Crystal, Space group, Theory, Incompressibility [GPa]
orthorhombic Co6Rh3Pd, Amm2, DFT (PBEsol), 241